Calculations on ordered Hf0.5Zr0.5Cl4 (P2) with DFT-LDA yield a ΔE_mix vs. P-1 HfCl4 and P-1 ZrCl4 of -0.158 meV atom⁻¹.